Computed values

| Compound | Case | Functional | Remark | Energy relative to AbCaB CbAcB stacking [meV per unit cell] | Interlayer distance between facing atomic planes [Å] |
|---|---|---|---|---|---|
| antiparallel bilayer of Bi2Te3 in AbCaB BaCbA stacking | stacking sequence read from the bottom up, capital letters denote anions | LDA | not checked against measurements | 171.00 | 3.755 |